Simulation summary

In₂Al₅N₄As₃ in No. 160 by HSE06 => calculated bandgap 0.00 eV
Cd₃ZnS₃Te in No. 160 by GW (G0W0@r2SCAN) => calculated bandgap 1.85 eV